TbBr (R-3m) | r2SCAN+rVV10 | total magnetic moment without the 4f contribution 0.00 μB per formula unit
PrCoIrO6 (P312) | r2SCAN+U | total magnetic moment without the 4f contribution 0.00 μB per formula unit